Simulation summary

r²SCAN predicts that Ag4 Al1 Au4 [Cm] (+2% (001) biaxial strain) has a calculated band gap of 0.00 eV.

v2-sregTM gives Co3CuAl4 [P3m1] a calculated band gap of 0.00 eV.